DFT results

r2SCAN+rVV10 gives ordered Mg0.75Hg0.25Po in I-42m a volume per atom of 36.8 A^3/atom.
r2SCAN+rVV10 gives NaLiY3Te2Se3 in R3m an energy width ΔE of the transparent range above the lowest plasmon resonance of 0.01 eV, a hyperbolic bandwidth of 0.62 eV, a CIELAB chroma of 23, a L* value of 51, a redness (a*) of 23 and a b* of -4.
r2SCAN+rVV10 predicts that ordered CdTe0.875Se0.125 in F-43m has a theoretical density of 5.74 g/cm3, an energy relative to the most stable decomposition products of 7 meV atom⁻¹ and a cohesive energy (E_coh) of 2.45 eV atom⁻¹.
r2SCAN predicts that the (101) surface of InRu2P in Pmmn has a surface formation energy of 1.48 J/m^2.